HISS+SOC predicts that Cu3Au-type InPt$_3$ has a lowest zone-center optical phonon frequency (negative if imaginary) of 115.4 1/cm.
PBEsol predicts that In$_3$La$_3$Rh$_2$ [P$\bar{6}$2m] has a lowest zone-center optical phonon frequency (negative if imaginary) of 60.92 1/cm.
vdW-DF-C09 gives PbAg2Se2 [P-3m1] a lowest zone-center optical phonon frequency (negative if imaginary) of 59.68 1/cm.
HSE06 predicts that PbAg2SiSTe3 [Cm] has a lowest zone-center optical phonon frequency (negative if imaginary) of 14.40 1/cm.
PET-MAD-S 1.6+D3(BJ) (machine-learned potential) predicts that BAl4As4Sb [Imm2] has a lowest zone-center optical phonon frequency (negative if imaginary) of 59.95 1/cm, an isotropic average of the lattice thermal conductivity tensor at 300 K of 23.58 W/(m·K) and an orientation-averaged phonon thermal conductivity at 300 K for isotopically pure material of 23.79 W/(m·K).
r2SCAN gives CuInS$_4$Si [I$\bar{4}$] (+1% (001) biaxial strain) a lowest zone-center optical phonon frequency (negative if imaginary) of 83.93 1/cm, a mean electronic dielectric constant ε$_∞$ of 6.231 and a directionally averaged long-wavelength refractive index of 2.496.
SevenNet-l3i5 (machine-learned potential) predicts that Pt$_2$RhTa [P4/mmm] has a lowest zone-center optical phonon frequency (negative if imaginary) of 50.77 1/cm.
PBEsol predicts that As$_2$In$_4$NP [R3m] has a lowest zone-center optical phonon frequency (negative if imaginary) of 32.81 1/cm.